DFT results

Task: estimate the r2SCAN result for SiGe (100) with a Ti overlayer.
Answer: interface energy -1.18 J/m²

Task: estimate the r2SCAN+rVV10 with HSE06 band edges result for Ir (111) in contact with MgO (110) (rock salt structure).
Answer: electron barrier 3.37 eV

Q: What does r2SCAN give for In₀.₅Al₀.₅P on In₀.₅Ga₀.₅P(001) with H incorporated interstitially at the interface (1.55×10¹⁴ atoms/cm²)?
A: The energy relative to the main interface site (as an interstitial, in the interior of In0.5Ga0.5P) is -0.02 eV, the energy relative to the main interface site (as an interstitial, in the interface) is 0.00 eV and the energy relative to the main interface site (as an interstitial, in the interior of In0.5Al0.5P) is 0.08 eV.

Q: What does HSE06 with spin–orbit coupling give for the Al₀.₁₈₇₅In₀.₈₁₂₅Sb/Al₀.₈₁₂₅In₀.₁₈₇₅Sb heterojunction, (001) orientation, at the in-plane lattice constant of In₀.₇₅Ga₀.₂₅Sb?
A: The electron barrier from the first layer into the second is 0.500 eV, the hole barrier from the first layer into the second is 0.176 eV, the calculated first layer's gap is 0.430 eV and the calculated second layer's gap is 1.107 eV.

Task: estimate the a dielectric-dependent hybrid with spin–orbit coupling result for CaHfO3/Ba0.5Sr0.5TiO3 on SrTiO3(001).
Answer: hole barrier from the first layer into the second -0.659 eV, calculated first layer's gap 6.712 eV and calculated second layer's gap 3.300 eV

Q: What does a dielectric-dependent hybrid with spin–orbit coupling give for the Sr₀.₅Pb₀.₅Zr₀.₇₅Ti₀.₂₅O₃/Pb₀.₅Ba₀.₅SnO₃ heterojunction, (001) orientation, at the in-plane lattice constant of Sr₀.₅Pb₀.₅Zr₀.₇₅Ti₀.₂₅O₃?
A: The hole barrier from the first layer into the second is 0.945 eV, the calculated first layer's gap is 3.391 eV and the calculated second layer's gap is 3.054 eV.

Q: What does r2SCAN+rVV10 give for cubic Ge (110)/orthorhombic CaTiO₃ (001)?
A: The work of separation is 1.14 J/m², the shortest distance across is 1.92 Å and the interface dipole is 1.30 eV.

Task: estimate the HSE06 with spin–orbit coupling result for the InP₀.₇₅As₀.₂₅/Ga₀.₅₆₂₅In₀.₄₃₇₅As heterojunction, (001) orientation, at the in-plane lattice constant of InP.
Answer: electron barrier from the first layer into the second -0.186 eV, hole barrier from the first layer into the second -0.281 eV, calculated first layer's gap 1.094 eV and calculated second layer's gap 0.627 eV

Q: What does r2SCAN+rVV10 give for cubic Ir (111)/cubic Pd₃Sn (111)?
A: The work of separation is 4.00 J/m², the shortest distance across is 2.78 Å and the contact potential is 0.80 eV.

Q: What does r2SCAN+rVV10 give for hexagonal Nb₅N₆ (10-12)/olivine-type Ca₂GeO₄ (100)?
A: The shortest distance across is 2.23 Å and the interface dipole is 2.78 eV.

Q: What does r2SCAN+rVV10 give for orthorhombic PtSi (101)/tetragonal Ga₂Te₅ (100)?
A: The shortest distance across is 2.62 Å and the interface dipole is -0.60 eV.

Task: estimate the r2SCAN with HSE06 band edges result for TaB on β-Ga2O3(100) (remark: this method failed its lab check).
Answer: electron barrier 0.30 eV and hole barrier 3.88 eV

Q: What does r2SCAN with HSE06 band edges give for ZnO (000-1) with a ScCo overlayer (remark: this method failed its lab check)?
A: The electron barrier is 0.14 eV and the hole barrier is 2.36 eV.

Q: What does r2SCAN give for a crystalline Ti₃TaC₄ electrode on amorphous ZrO₂, with 4.5 interfacial O atoms per nm² (remark: a learned potential made the glass; this method failed its lab check)?
A: The effective work function is 3.659 eV.

Task: estimate the r2SCAN+rVV10 result for cubic LaNi₂ (111)/hexagonal BN (0001) (remark: this method failed a lab check: work of separation).
Answer: work of separation 0.61 J/m²

Q: What does r2SCAN+rVV10 give for body-centered tetragonal In (001)/orthorhombic AuSn₄ (010)?
A: The work of separation is 0.84 J/m², the shortest distance across is 2.83 Å and the contact potential is -0.34 eV.